Calculated properties

monoclinic cobalt monogermanide (C2/m, No. 12) was studied in SevenNet-l3i5 (machine-learned potential), where its average volume per atom equals 13.4 Å³/atom.